[hybrid DFT (HSE06)] a Si dangling bond (backed by three C) with Sb in place of the Si near the interface of SiO2 on the polar faces of 4H-SiC, 0.8 Å into the 4H-SiC from interface 1, the Si face, (0001), of 4H-SiC against SiO2 (remark: one site in one model; shallow levels aren't counted): most stable defect charge state at the valence-band edge of 4H-SiC = 1 e, stable charge state at the CBM of 4H-SiC = 0.00 e